{"formula": "monoclinic hafnium dioxide", "case": "complex formed by Ti substituting for Hf and F substituting for O, charge -1, spin 1, on the O site with 3 Hf at a mean 2.08 Å, about C1 symmetry, nucleus: O with 2 Hf at 1.98 to 2.06 Å and 1 Ti at 2.13 Å, 2.13 Å from the atom with the most spin", "xc": "DD-PBE0 on HSE06 geometries", "remark": "the sign means little, as η is near 1", "¹⁷O NQCC [MHz]": 0.39}